Simulation summary

HfNb₅ (space group Cmmm, no. 65) by DFT (LDA) (remark: without LO-TO splitting) -> top zone-centre optical mode 192 cm⁻¹
Sc₂SnSi₃O₁₁ (space group P1, no. 1) by r²SCAN+D3(BJ) (remark: without LO-TO splitting) -> top zone-centre optical mode 1079 cm⁻¹
KSrBiI₆ (space group P312, no. 149) by DFT (r2SCAN) (remark: without LO-TO splitting) -> top zone-centre optical mode 133 cm⁻¹
Ca₂SeH₂ (space group I4/mmm, no. 139), fixed Sr₂SeH₂ cell by DFT-PBEsol (remark: without LO-TO splitting) -> top zone-centre optical mode 869 cm⁻¹
CdGaAlSSe₃ (space group P1, no. 1), under biaxial strain of -2% in the (001) plane by HSE12 (remark: without LO-TO splitting) -> top zone-centre optical mode 428 cm⁻¹
Rh₂AuAl (space group P4/mmm, no. 123) by DFT (r2SCAN) (remark: without LO-TO splitting) -> top zone-centre optical mode 248 cm⁻¹
Zr₃In (space group Pmmm, no. 47) by DFT-PBEsol (remark: without LO-TO splitting) -> top zone-centre optical mode 190 cm⁻¹
Ba2LaTaO6 (space group R-3), -2.4% biaxial strain in the (10-10) plane by MACE-MPA-0 (machine-learned potential) (remark: without LO-TO splitting) -> top zone-centre optical mode 756 cm⁻¹
MgIn2SnO6 (space group R3), +0.5% uniaxial strain along [1-100] by DFT (r2SCAN) (remark: without LO-TO splitting) -> top zone-centre optical mode 634 cm⁻¹
NbIr4 (space group I4/m) by PET-OMat-S (machine-learned potential) (remark: without LO-TO splitting) -> top zone-centre optical mode 191 cm⁻¹
CaCuZn (space group Imma) by PET-OMAD-S (machine-learned potential) (remark: without LO-TO splitting) -> top zone-centre optical mode 214 cm⁻¹
Os₄Al₃Si (space group P4/mmm, no. 123) by PET-OMat-S (machine-learned potential) (remark: without LO-TO splitting) -> top zone-centre optical mode 359 cm⁻¹